Q: What does r2SCAN meta-GGA give for a Zn atom (bonded to 4 O; 2.35 Å from the defect) at interstitial H (charge +1; as a hydroxyl; nearest metals Zn at 2.3 Å, Zn at 2.6 Å, Zn at 2.6 Å, Zn at 2.7 Å and Ga at 2.8 Å) in a-InGaZnO₄ (remark: not checked against measurements; a learned potential made the glass; without the cell's charged background, about 0.2 eV higher per unit of positive charge; with the core hole its sign may differ)?
A: The initial-state Zn 1s binding energy relative to the average for zinc in the defect-free film is -0.49 eV and the change in the atom's initial-state Zn 1s binding energy on introducing the defect is -0.10 eV.

Task: estimate the r2SCAN meta-GGA result for a Zn atom (bonded to 4 O; 3.41 Å from the defect) at an O vacancy holding one H (charge +1; as H on metal; the missing O was bonded to 1 In, 2 Ga and 1 Zn; nearest metals Zn at 1.9 Å, In at 2.0 Å, Ga at 2.4 Å, Ga at 2.9 Å and Ga at 3.2 Å) in a-In–Ga–Zn–O with cation ratio In:Ga:Zn = 1:2:1 (remark: not checked against measurements; a learned potential made the glass; includes a lasting rearrangement of the glass; without the cell's charged background, about 0.2 eV higher per unit of positive charge; with the core hole its sign may differ).
Answer: initial-state Zn 1s binding energy relative to the average for zinc in the defect-free film -0.48 eV and change in the atom's initial-state Zn 1s binding energy on introducing the defect -0.04 eV